{"compound": "KLaNb2O6", "space_group": "I-42m", "system": "(100) surface, 5.6 Å film", "method": "r²SCAN", "computed band gap [eV]": 0.0}
{"compound": "intermetallic Ta₄Mo₅", "space_group": "I4/mmm", "system": "(110) face, 13.6 Å thick", "method": "HSE", "computed band gap [eV]": 0.0}
{"compound": "intermetallic SrRuIrGa₂", "space_group": "I4̄m2", "system": "(100) face, 8.5 Å thick", "method": "HSE", "computed band gap [eV]": 0.0}
{"compound": "intermetallic Ti₄MnRh₃", "space_group": "P4/mmm", "system": "(110) face, 6.3 Å thick", "method": "r²SCAN", "computed band gap [eV]": 0.0}
{"compound": "Rb2TiF5", "space_group": "Immm", "system": "(100) surface, 10.0 Å film", "method": "optB88-vdW", "remark": "doubtful: the gap is so narrow that the bands may be crossed or inverted", "computed band gap [eV]": 0.0}
{"compound": "orthorhombic antimony(III) selenide", "space_group": "Pnma", "experiment": "band gap = 1.18 eV (298 K)", "method": "LDA", "computed band gap [eV]": 0.7}
{"compound": "calcium manganese bromide Ca₂MnBr₆", "space_group": "C2/m", "system": "sheet, thickness of 2 layers", "method": "PBEsol+DMFT", "computed band gap [eV]": 4.8}
{"compound": "Pb₃Sn₂SSe₄", "space_group": "I4/mmm", "method": "GGA-PBEsol", "computed band gap [eV]": 0.0}